DFT results

According to PBEsol, CrB-type HfAl (130) has a surface energy per unit area of 2.03 J/m2.